DFT results

According to PBE+D3(BJ), Ga5Al3Te8 (P3m1) has a mean atomic volume of 30.1 Å³ per atom.
According to MACE-MPA-0 (machine-learned potential), Ta2NbRu3 (P4/mmm) (remark: without LO-TO splitting) has a top zone-centre optical mode of 161 cm^-1.
According to r²SCAN, PrNi2Sb2 (I4/mmm) (remark: not the ground state; doubtful: it includes the strain energy of another functional's geometry) has an enthalpy of formation of -0.68 eV atom⁻¹.
According to GGA-PBE, Al3AsSb2 (P-4m2) (uniaxial [001] strain of +2.25%, laterally clamped) has a directional harmonic mean hole mass ⟨1/mh*⟩⁻¹ of 0.158 mₑ, an energy difference ΔE with respect to the unstrained lattice of 3.533 meV per atom and a uniaxial stress σ (positive in tension) of 1.830 GPa.
According to r2SCAN+SOC, Pb3Zr2Te7 (I4/mmm) has a density of states within about 0.4 eV of the Fermi energy of 0.408 states/eV per atom.
At the r2SCAN+D4 level, rhombohedral Bi2Se3 (R-3m) shows a theoretical VBM–CBM gap of 0.69 eV. Experimentally, it has a band gap of 0.27 eV (tetradymite, 298 K).
At the LDA level, PbCaZr2O6 (P4/mmm) (remark: doubtful) shows a directional harmonic mean hole mass ⟨1/mh*⟩⁻¹ of 1.474 mₑ.
At the GGA-PBE level, CoPd (R-3m) (+1.5% [0001] uniaxial strain) shows an average Poisson strain of -0.333 %.